Computed values

crystal & symmetry & system & theory & remark & electron effective mass [m_e] & measured \\
\hline
open-framework silicon (Si24) & Cmcm, #63 & -2.4% uniaxial strain along [010] & SCC-DFTB (tight binding) & - & 0.39 & unstrained Si (phase not stated): electron mass 0.19 m_e (smallest effective mass) \\
La2Y2N3F3 & Pm & +1.6% uniaxial strain along [001] & DFT-PBE & - & 0.59 & - \\
Al2GaP2As & Imm2 & - & DFT-PBE & doubtful & 0.35 & - \\
InGa4As5 & I-4 & - & revTPSS & - & 0.03 & - \\
arsenic(III) iodide & R-3, #148 & +2% uniaxial strain along [1-100] & LAK & - & 0.76 & - \\
Na2BiVO6 & R3 & - & DFT-PBE & - & 1.14 & - \\
Mg2GaAl3O8 (magnesium gallium aluminum oxide) & Cm, #8 & -0.75% uniaxial strain along [010] & DFT-PBEsol & - & 0.33 & - \\
RbAg3O2 & P-3m1 & - & revPBE & - & 1.33 & - \\
CsTlBr2 (cesium thallium bromide) & P-3m1, #164 & - & DFT-PBE & - & 0.42 & - \\
Li2TaNbO6 (lithium tantalum niobium oxide) & R-3, #148 & +0.8% uniaxial strain along [1-100] & DFT-PBE & doubtful & 0.62 & - \\
Ba2SrTi3O9 (barium strontium titanium oxide) & Cmmm, #65 & -0.75% uniaxial strain along [001] & DFT-PBE & - & 0.60 & - \\
HfNF & F-43m, #216 & - & PBE+U & - & 1.17 & - \\